Computed values

tetragonal ZnTiSc2 in P4/mmm was studied in HSE06 hybrid DFT, where its elastic stiffness c13 equals 62.71 GPa, its elastic stiffness c33 equals 116.9 GPa, its elastic stiffness c44 equals 87.10 GPa, its ν (Hill average) equals 0.217, its polycrystalline longitudinal sound velocity equals 6.003 km/s and its transverse acoustic velocity vT in polycrystalline form equals 3.610 km/s.

tetragonal NbZrCN in P4/mmm was studied in GGA-PBEsol, where its elastic stiffness c13 equals 115.8 GPa, its elastic stiffness c33 equals 579.4 GPa, its elastic stiffness c44 equals 148.2 GPa, its ν (Hill average) equals 0.235, its polycrystalline longitudinal sound velocity equals 8.398 km/s and its transverse acoustic velocity vT in polycrystalline form equals 4.941 km/s.

SrCa2S3 in P-3m1 was studied in r2SCAN meta-GGA, where its elastic stiffness c13 equals 36.35 GPa, its elastic stiffness c33 equals 102.5 GPa, its elastic stiffness c44 equals 47.01 GPa, its ν (Hill average) equals 0.221, its polycrystalline longitudinal sound velocity equals 6.123 km/s and its transverse acoustic velocity vT in polycrystalline form equals 3.664 km/s.

tetragonal NiZnNbTa in P4mm was studied in GGA-PBEsol, where its elastic stiffness c13 equals 151.7 GPa, its elastic stiffness c33 equals 243.3 GPa, its elastic stiffness c44 equals 81.95 GPa, its free-carrier plasma energy averaged over all directions equals 5.183 eV, its intraband plasma frequency ωp (E ∥ ab) equals 5.214 eV and its Drude ħω_p (c-axis component) equals 5.121 eV.

trigonal Na3HCl2 in P-3m1 was studied in GAM, where its elastic stiffness c13 equals 12.37 GPa, its elastic stiffness c33 equals 39.67 GPa, its elastic stiffness c44 equals 12.50 GPa, its ν (Hill average) equals 0.298, its polycrystalline longitudinal sound velocity equals 4.345 km/s and its transverse acoustic velocity vT in polycrystalline form equals 2.332 km/s.

Within GGA-PBEsol, tetragonal Sr4SSe3 in P4/mmm is found to have an elastic stiffness c13 of 15.46 GPa, an elastic stiffness c33 of 110.3 GPa, an elastic stiffness c44 of 22.35 GPa, a ν (Hill average) of 0.234, a polycrystalline longitudinal sound velocity of 4.450 km/s and a transverse acoustic velocity vT in polycrystalline form of 2.622 km/s.

Within N12, tetragonal zinc germanium nitride in I-42d is found to have an elastic stiffness c13 of 143.7 GPa, an elastic stiffness c33 of 257.3 GPa, an elastic stiffness c44 of 148.8 GPa, a ν (Hill average) of 0.261, a polycrystalline longitudinal sound velocity of 7.188 km/s and a transverse acoustic velocity vT in polycrystalline form of 4.088 km/s.

Within r2SCAN meta-GGA, InAl6N7 in R3m is found to have an elastic stiffness c13 of 83.93 GPa, an elastic stiffness c33 of 446.1 GPa, an elastic stiffness c44 of 91.10 GPa, a ν (Hill average) of 0.261, a hardness (Vickers, empirical estimate) of 16.87 GPa and a polycrystalline longitudinal sound velocity of 9.290 km/s.

Within GGA-PBEsol, trigonal Ca3S2Te in P-3m1 is found to have an elastic stiffness c13 of 34.79 GPa, an elastic stiffness c33 of 89.98 GPa, an elastic stiffness c44 of 42.96 GPa, a ν (Hill average) of 0.228, a polycrystalline longitudinal sound velocity of 5.392 km/s and a transverse acoustic velocity vT in polycrystalline form of 3.201 km/s.

Within HSE06 hybrid DFT, HfCdGa2 in P4/mmm is found to have an elastic stiffness c13 of 63.14 GPa, an elastic stiffness c33 of 187.4 GPa, an elastic stiffness c44 of 43.09 GPa, a ν (Hill average) of 0.281, a polycrystalline longitudinal sound velocity of 4.145 km/s and a transverse acoustic velocity vT in polycrystalline form of 2.287 km/s.

CaMg2AsBi in P3m1 was studied in GGA-PBEsol, where its elastic stiffness c13 equals 24.66 GPa, its elastic stiffness c33 equals 73.23 GPa, its elastic stiffness c44 equals 33.39 GPa, its ν (Hill average) equals 0.233, its polycrystalline longitudinal sound velocity equals 4.193 km/s and its transverse acoustic velocity vT in polycrystalline form equals 2.475 km/s.

hexagonal PtLaAs in P-6m2 was studied in GGA-PBEsol, where its elastic stiffness c13 equals 63.26 GPa, its elastic stiffness c33 equals 137.0 GPa, its elastic stiffness c44 equals 42.66 GPa, its free-carrier plasma energy averaged over all directions equals 2.721 eV, its intraband plasma frequency ωp (E ∥ ab) equals 2.834 eV and its Drude ħω_p (c-axis component) equals 2.479 eV.

rhombohedral ZnHg2Mg2Te5 in R3m was studied in GGA-PBEsol, where its elastic stiffness c13 equals 27.11 GPa, its elastic stiffness c33 equals 65.67 GPa, its elastic stiffness c44 equals 11.62 GPa, its ν (Hill average) equals 0.347, its polycrystalline longitudinal sound velocity equals 3.169 km/s and its transverse acoustic velocity vT in polycrystalline form equals 1.535 km/s.

AsSCl in P63mc was studied in DFT-LDA, where its elastic stiffness c13 equals 13.58 GPa, its elastic stiffness c33 equals 36.17 GPa, its elastic stiffness c44 equals 10.80 GPa and its ν (Hill average) equals 0.265.

Within GGA-PBEsol, tetragonal Rh2TaZr in P4/mmm is found to have an elastic stiffness c13 of 183.3 GPa, an elastic stiffness c33 of 313.9 GPa, an elastic stiffness c44 of 66.11 GPa, a ν (Hill average) of 0.384, a polycrystalline longitudinal sound velocity of 4.571 km/s and a transverse acoustic velocity vT in polycrystalline form of 1.986 km/s.

Within GGA-PBEsol, tetragonal Sn5C4Ge in I-4 is found to have an elastic stiffness c13 of 77.94 GPa, an elastic stiffness c33 of 174.0 GPa, an elastic stiffness c44 of 91.44 GPa, a ν (Hill average) of 0.237, a hardness (Vickers, empirical estimate) of 10.51 GPa and a polycrystalline longitudinal sound velocity of 5.527 km/s.